First-principles data

| crystal | symmetry | system | functional | remark | energy of substitution [eV] |
|---|---|---|---|---|---|
| Y₂InN₃ | I4/mmm | point defect Sn_In, 1 in 5 | DFT (PBEsol) | - | 0.65 |
| Cd₂Cl₃Br | P3m1 | point defect Se_Br, 1 in 4 | MACE-MPA-0 (machine-learned potential) | doubtful: it includes the strain energy of another functional's geometry | 1.81 |
| InAl₃N₄ | P3m1 | point defect Zn_In, 1 in 4 | DFT (PBE) | - | 0.28 |
| rutile germanium(IV) oxide | P4₂/mnm | point defect Al_Ge, 1 in 8 | MACE-MPA-0+D3(BJ) (machine-learned potential) | - | -2.45 |
| FeCo₃PtNi₃ | P-4m2 | point defect Al_Co (next to 4 Co, 4 Ni and 4 Pt), 1 in 12 | DFT (PBEsol) | - | -1.54 |
| zirconium diarsenide | Pnma | point defect P_As (7-fold site), 1 in 16 | DFT (PBE) | - | -0.07 |
| rock-salt lead monotelluride | Fm-3m | point defect As_Te, 1 in 16 | MACE-MPA-0 (machine-learned potential) | - | 1.30 |
| ThGeSe | I4/mmm | point defect In_Ge, 1 in 10 | r2SCAN meta-GGA | doubtful | 0.80 |
| rock-salt zirconium(III) nitride | - | point defect C_N, 1 in 16 | MACE-MPA-0 (machine-learned potential) | - | 1.22 |
| In3Al4P3As4 | R3m | Si substituting for P (site 3 of 3), 1 in 12 | DFT (PBEsol) | doubtful | 1.77 |
| copper diselenide | Pa-3 | point defect Ni_Cu, 1 in 8 | PET-OMat-S (machine-learned potential) | - | -0.52 |
| α-Ta2C | P-3m1 | N substituting for C, 1 in 9 | DFT (PBEsol) | - | -1.20 |
| BiSb3SeTe5 | Cm | I substituting for Se, 1 in 4 | PBE+D3(BJ) | - | 0.52 |
| Al₄P₂AsSb | R3m | point defect Te_Sb, 1 in 4 | r2SCAN meta-GGA | - | 0.26 |
| InGa₂As₃ | P2₁ | point defect Ge_Ga (site 1 of 2), 1 in 8 | PBEsol+D3(BJ) | doubtful: it includes the strain energy of another functional's geometry | 1.12 |
| Sc₂AlN₃ | Immm | point defect Pb_Sc, 1 in 10 | DFT (PBE) | - | 7.61 |
| Cd₃S₂Se | Cm | point defect As_Se (site 1 of 2), 1 in 6 | r²SCAN+D3(BJ)-ATM | - | 2.36 |
| vacancy-ordered double perovskite dipotassium hexabromoplatinate | Fm-3m | point defect Te_Br, 1 in 24 | revTPSS | doubtful: it includes the strain energy of another functional's geometry | 1.93 |
| 4H-SiC | P63mc | Sb substituting for Si (site 2 of 2), 1 in 16 | PET-OMat-S+D3(BJ) (machine-learned potential) | - | 3.60 |
| Ti2AlN | P63/mmc | W substituting for Ti, 1 in 16 | r2SCAN meta-GGA | - | 2.03 |
| sodium acid fluoride | R-3m | point defect Li_Na, 1 in 8 | MACE-MPA-0 (machine-learned potential) | - | -0.04 |
| HfZr3N4 | Cmmm | Bi substituting for Hf, 1 in 4 | PET-OMat-S (machine-learned potential) | - | 7.03 |
| CuBrI | P-4m2 | point defect Se_Br, 1 in 8 | PBE+D3(BJ) | - | 1.32 |
| MnS | R-3m | N substituting for S, 1 in 14 | DFT-LDA | doubtful: it includes the strain energy of another functional's geometry | 0.47 |
| AlIn | R-3m | point defect Si_In, 1 in 16 | PW91 | doubtful: it includes the strain energy of another functional's geometry | 0.51 |
| SiP | - | As substituting for P (site 3 of 3) in a sheet, 1 in 18 | DFT (PBE) | - | 0.19 |
| Zr₄WC₅ | R-3m | point defect Ta_Zr (site 1 of 2), 1 in 16 | PET-OMat-S (machine-learned potential) | - | 0.48 |
| Cd₄SSeTe₂ | R3m | point defect Al_Cd (next to 3 Se and 1 Te), 1 in 16 | DFT (PBEsol) | - | 0.36 |
| disilicon dinitride oxide | Cmc2₁ | point defect C_N, 1 in 12 | DFT (PBE) | - | 3.47 |
| Mg₄P₂Se | P4/mmm | point defect Ag_Mg (next to 2 P and 2 Se), 1 in 16 | DFT (PBEsol) | doubtful: it includes the strain energy of another functional's geometry | 1.68 |
| MgZn₃O₄ | P3m1 | point defect Cu_Mg, 1 in 4 | MACE-MPA-0 (machine-learned potential) | - | 4.56 |
| SnSi4C5 | P3m1 | As substituting for C (site 1 of 5), 1 in 20 | DFT (PBEsol) | doubtful | 2.14 |